DFT results

| Compound | Symmetry | System | Functional | Remark | Result |
|---|---|---|---|---|---|
| C54 titanium disilicide(010) slab | - | 4.1-Å-thick slab | PBEsol | - | density of states within about 0.2 eV of the Fermi level 0.741 states/eV per atom |
| anti-CdI2-type Ti2O | P-3m1 | (10-10) surface, 12.9 Å film | LDA | - | density of states within about 0.2 eV of the Fermi level 1.041 states/eV per atom |
| face-centered cubic elemental lithium | - | - | LDA | - | density of states within about 0.2 eV of the Fermi level 0.498 states/eV per atom; mean Fermi velocity 7.773 10⁵ m/s |
| CuSe (cupric selenide) | P4/nmm, #129 | - | r2SCAN+D3(BJ) | - | density of states within about 0.2 eV of the Fermi level 0.667 states/eV per atom; mean Fermi velocity 4.595 10⁵ m/s |
| PdIrGe2(010) slab | Pmc21, #26 | 12.4-Å-thick slab | PBEsol | - | density of states within about 0.2 eV of the Fermi level 0.226 states/eV per atom |
| CuSe2 | Pnnm | (010) surface, 15.6 Å film | PBEsol | - | density of states within about 0.2 eV of the Fermi level 0.556 states/eV per atom |
| AlGaNAs | R3m, #160 | - | r2SCAN+D3(BJ) | - | density of states within about 0.2 eV of the Fermi level 0.125 states/eV per atom |
| hcp Cd | P63/mmc | (0001) surface, 7.9 Å film | PBE | doubtful | density of states within about 0.2 eV of the Fermi level 0.234 states/eV per atom |
| AgSe(110) slab | F-43m, #216 | 12.4-Å-thick slab | PBE | - | density of states within about 0.2 eV of the Fermi level 0.919 states/eV per atom |
| VZrP(100) slab | Pnma, #62 | 13.1-Å-thick slab | r2SCAN | - | density of states within about 0.2 eV of the Fermi level 0.576 states/eV per atom |
| hcp Cu | P63/mmc | - | LDA | - | density of states within about 0.2 eV of the Fermi level 0.305 states/eV per atom; mean Fermi velocity 10.52 10⁵ m/s |
| CuBe3 | C2/m, #12 | - | PBEsol | - | density of states within about 0.2 eV of the Fermi level 0.156 states/eV per atom |
| ordered PtGe0.5Si0.5 | Pmn21, #31 | - | LDA | - | density of states within about 0.2 eV of the Fermi level 0.243 states/eV per atom |
| 3R-tantalum disulphide | - | two-dimensional crystal, number of layers: 2 | r2SCAN | - | density of states within about 0.2 eV of the Fermi level 0.716 states/eV per atom |
| 1T-cobalt ditelluride | - | - | r2SCAN | - | density of states within about 0.2 eV of the Fermi level 0.454 states/eV per atom; mean Fermi velocity 6.167 10⁵ m/s |
| Pd2CaAs2(100) slab | I4/mmm, #139 | 4.3-Å-thick slab | PBEsol | - | density of states within about 0.2 eV of the Fermi level 0.433 states/eV per atom |
| YLaTe6 | Amm2, #38 | - | LDA | - | density of states within about 0.2 eV of the Fermi level 0.277 states/eV per atom |
| CuIrBeLi(110) slab | F-43m, #216 | 3.9-Å-thick slab | PBE | doubtful | density of states within about 0.2 eV of the Fermi level 0.356 states/eV per atom |
| Li7Sn2 | Cmmm | (110) surface, 11.9 Å film | PBEsol | doubtful | density of states within about 0.2 eV of the Fermi level 0.354 states/eV per atom |
| NiAsSe(001) slab | P213, #198 | 11.8-Å-thick slab | PBE | - | density of states within about 0.2 eV of the Fermi level 0.501 states/eV per atom |
| ZrBr | R-3m | sheet, 1 layer | PBEsol | doubtful | density of states within about 0.2 eV of the Fermi level 0.202 states/eV per atom |
| FeMn(110) slab | P4/mmm, #123 | 5.1-Å-thick slab | PBEsol | doubtful | density of states within about 0.2 eV of the Fermi level 2.392 states/eV per atom |
| Si2CGe(11-20) slab | P3m1, #156 | 5.2-Å-thick slab | PBEsol | - | density of states within about 0.2 eV of the Fermi level 0.168 states/eV per atom |
| HfZr2Ti2N5 | I4/mmm | - | PBE | - | density of states within about 0.2 eV of the Fermi level 0.413 states/eV per atom |